First-principles data

CsCl-type InPd, (111) in-plane biaxial strain of +2% | PET-MAD-S 1.6 (machine-learned potential) | lowest optical phonon at the zone centre (negative if imaginary) 112.7 cm⁻¹